First-principles data

[r²SCAN] Ca5PtGa2 (I4/mcm): field gradient Vzz (Ga) = 6.03 ×10²¹ V/m², field gradient's asymmetry (Ga) = 0.27, quadrupole coupling size (Ga) = 24.9 MHz, highest NQR line (Ga) = 12.6 MHz
[r2SCAN shifted to the HSE06 gap + SOC] Cs4K2BiP (P-6m2): computed onset above band gap = 0.33 eV, onset of direct absorption at 10 per μm = 1.39 eV, direct absorption at 589 nm = 23 per μm, efficiency of an ideal solar cell 0.5 μm thick by direct absorption = 7.5 %